## hydroxylated monoclinic ZrO$_{2}$($\bar{1}$11) with 4.5 bridging OH nm⁻², reaction [C4H8O]H* + MoCl5 → [C4H8O]MoCl4* + HCl at a full inhibitor layer of butanal (bound by butanal + H* → C4H9O*; 3.0 per nm²), less one molecule per cell,, 1.33 nm² cell, gas at 10 Pa
transition-state theory on r2SCAN+rVV10 results
remark: not checked against measurements; other bonds change too; with estimated vibrations
log10(r$_{net}$ / s⁻¹) per site at 250 °C, competing reactions neglected: 4.1
log10(r$_{net}$ / s⁻¹) per site at 400 °C, competing reactions neglected: 4.1
log10(r$_{net}$ / s⁻¹) per site at 550 °C, competing reactions neglected: 4.0